Calculated properties

* wurtzite GaN (#186), ($\mathrm{Ca_{Ga}}$ + $\mathrm{Li_{Ga}}$) complex, charge -2, spin 1/2, about Cs symmetry, nucleus: Ga with 4 N at 1.94 to 1.96 Å, 3.35 Å from the atom with the most spin: DD-PBE0 on HSE06 geometries ⁶⁹Ga nuclear quadrupole coupling eQV_zz/h 4.99 MHz, local spin population from Voronoi analysis -0.001 electrons